First-principles data

Crystal, Symmetry, Theory, Calculated bandgap [eV]
tetragonal Pd₂AuIn, "P4/mmm, No. 123", HSE12s, 0.00